DFT results

crystal & case & method & remark & ⁶⁹Ga isotropic hyperfine coupling [MHz] & ⁶⁹Ga anisotropic hyperfine parameter b (A∥ = a + 2b) [MHz] \\
\hline
monoclinic gallium sesquioxide & Li substituting for Ga complexed with N substituting for O, charge 0, spin 1/2, on the O site with 3 Ga at a mean 1.91 Å and the Ga site with 6 O at a mean 2.00 Å, about C1 symmetry, nucleus: Ga with 3 O at 1.80 to 1.85 Å and 1 N at 1.94 Å, 1.94 Å from the atom with the most spin & PBEsol on HSE06 geometries & the isotropic part lacks core polarization & -86.7 & 3.52 \\